Computed values

hydroxylated (-111) face of monoclinic-phase HfO2 with singly coordinated OH at 2.3 nm⁻² and bridging OH at 2.3 nm⁻², band of the Hf-O stretch of OH bonded to two Hf (the lower in wavenumber of 2 such; one mode per cell) at the reacting site before the step O-HfCl3* + H2O → O-HfCl2(OH)* + HCl (earlier: HfCl4 binds at O-H and loses Cl as HCl), cell area 1.3 nm²
functional: GGA-PBEsol
remark: not checked against measurements; less sure, as it couples to atoms that were held
infrared intensity (per cell, field normal to the surface): 1.9 km/mol

Ru(0001) with 0.25 ML of O in hcp hollows, (2×2), band of the antisymmetric Pt-C stretch of CH3 bonded to Pt (mixed with the skeletal bend at CH bonded to two C and Pt; 3 modes per cell) at the reacting site after the step Pt(MeCp)Me3 → C9H15Pt* + H* (Pt(MeCp)Me3 dissociates at a C-H bond of the ring's methyl), cell area 1.0 nm²
functional: r2SCAN+rVV10
remark: not checked against measurements; the product may have lower forms
infrared intensity (per cell, field normal to the surface): 2.6 km/mol

Si(100)-(2×1), with one OH and one H on each dimer, and every OH on the same side of the row, band of the Si-H stretch of SiH bonded to three Si (one mode per cell) at the reacting site before the step O-H* + O-HfCl3* → (O)2HfCl2* + HCl (earlier: HfCl4 binds at O-H and loses Cl as HCl), 1.2 nm² cell
functional: GGA-PBEsol
remark: not checked against measurements; rough, from few k-points
infrared intensity (per cell, summed over both in-plane directions): 8.0 km/mol

hydroxylated (101) face of α-cristobalite SiO2 with 4.9 OH nm⁻² present as single silanols, band of the Si-O stretch of O bonded to Ru and Si (mixed with the bend of OH bonded to Ru and Si; one mode per cell) at the reacting site after the step O-Ru(EtCp)* + N2H4 → O-Ru(NHNH2)* + EtCpH (earlier: Ru(EtCp)(dmpd) binds at O-H and loses dmpd as Hdmpd; dmpd = 2,4-dimethylpentadienyl), cell area 1.6 nm²
functional: GGA-PBEsol
remark: not checked against measurements; the product may have lower forms
infrared intensity (per cell, field normal to the surface): 190 km/mol

clean Ge(001)-2×1, band of the symmetric As-H stretch of AsH2 bonded to Ge (one mode per cell) at the reacting site after the step AsH3(g) → AsH2* + H* (at the two atoms of one dimer (bare Ge and bare Ge)), 2.6 nm² cell
functional: rev-vdW-DF2
remark: not checked against measurements; the product may have lower forms
infrared intensity (per cell, field normal to the surface): 0.4 km/mol

β-Si3N4(0001) with 6.0 NH2 and 6.0 NH per nm², band of the antisymmetric Si-N stretch of NH bonded to two Si (2 modes per cell) at the reacting site before the step N-H* + MoF6 → N-MoF5* + HF, 1.5 nm² cell
functional: r2SCAN+rVV10
remark: not checked against measurements; other bonds also changed, which the equation doesn't show; less sure, as it couples to atoms that were held
infrared intensity (per cell, field normal to the surface): 6.4 km/mol

hexagonal La2O3(0001) hydroxylated to 10.0 OH groups per nm², band of the O-H stretch of hydrogen-bonded OH bonded to Hf and two La (one mode per cell) at the reacting site after the step O-HfCl3* + H2O → O-HfCl2(OH)* + HCl (earlier: HfCl4 binds at O-H and loses Cl as HCl), cell area 1.2 nm²
functional: GGA-PBEsol
remark: not checked against measurements; one of several forms of this termination; the product may have lower forms
infrared intensity (per cell, field normal to the surface): 2.2 km/mol

pristine Mo(110), band of the C-C stretch of CH bonded to two C and two Mo (mixed with the bend of CH bonded to two C and three Mo; bend of CH bonded to two C and two Mo; one mode per cell) at the reacting site after the step Pt(MeCp)Me3 → Pt(MeCp)Me2* + Me*, cell area 1.1 nm²
functional: GGA-PBEsol
remark: not checked against measurements; other bonds also changed, which the equation doesn't show; the product may have lower forms
infrared intensity (per cell, field normal to the surface): 0.3 km/mol

pristine Rh(111), band of the W-Cl stretch of Cl bonded to W (one mode per cell) at the reacting site after the step WCl5 → WCl4* + Cl*, cell area 1.0 nm²
functional: r2SCAN+rVV10
remark: not checked against measurements; the product may have lower forms
infrared intensity (per cell, field normal to the surface): 18 km/mol

pristine Al(111), band of the symmetric N-C stretch of CH3 bonded to N (4 modes per cell) at the reacting site after the step Hf(NMe2)4 → Hf(NMe2)3* + NMe2*, cell area 1.1 nm²
functional: r2SCAN+rVV10
remark: not checked against measurements; the product may have lower forms
infrared intensity (per cell, field normal to the surface): 64 km/mol

bare Ir(111), band of the bend of IrH bonded to 9 Ir and Si (the higher in wavenumber of 2 such; one mode per cell) at the reacting site before the step SiH2Cl* → SiH2* + Cl* (earlier: SiH2Cl2 dissociates at its bond to Cl), 1.0 nm² cell
functional: GGA-PBEsol
remark: not checked against measurements; one H had left the Si atom beforehand, which the equation doesn't show
infrared intensity (per cell, field normal to the surface): 1.0 km/mol

a-InGaZnO4 terminated by OH at an areal density of 6.9 nm⁻², band of the Ga-O stretch of O bonded to Ga and Si (mixed with the Si-O stretch of O bonded to Ga and Si; one mode per cell) at the reacting site before the step O-H* + O-SiH3* → (O)2SiH2* + H2 (earlier: SiH3(NiPr2) binds at O-H and loses NiPr2 as HNiPr2), cell area 1.2 nm²
functional: r2SCAN+rVV10
remark: not checked against measurements; one small patch, and a learned potential made the glass
infrared intensity (per cell, field normal to the surface): 3.2 km/mol

H-terminated Si0.5Ge0.5(100)-(2×1) (one H per dimer atom), band of the antisymmetric Si-C stretch of CH3 bonded to Si (mixed with the rock of CH3 bonded to Si; 2 modes per cell) at the reacting site after the step Si-H* + SiMe3(NMe2) → Si-SiMe3* + HNMe2, cell area 1.2 nm²
functional: r2SCAN+rVV10
remark: not checked against measurements; one random arrangement of the alloy; the product may have lower forms
infrared intensity (per cell, field normal to the surface): 0.4 km/mol

GaAs(110), with one OH on each top Ga and one H on each top As, band of the Mo-Cl stretch of Cl bonded to Mo (mixed with the skeletal bend at Mo bonded to Cl and three O; one mode per cell) at the reacting site after the step O-H* + MoO2Cl2 → O-MoO2Cl* + HCl, 1.4 nm² cell
functional: rev-vdW-DF2
remark: not checked against measurements; the product may have lower forms
infrared intensity (per cell, field normal to the surface): 30 km/mol